Simulation summary

* CaCo2PtO6 (C2/m), temperature: 300: r²SCAN free path beyond which half of the heat is carried at 300 K by the Boltzmann equation in r2SCAN 62.1 nm
* monoclinic Mo₂Rb₃O₆F₃ (Cm, #8): r²SCAN density 4.29 g/cm³, cohesive energy 4.88 eV/atom
* orthorhombic Pt₃MgO₆ (Cmmm, #65): r²SCAN mean electron effective mass 2.36 electron masses
* monoclinic SbBO₃ (P2₁, #4), gap: HSE06, wavelength: 589, thickness: 500: r²SCAN computed Kane energy of the transition across the least direct gap 5.35 eV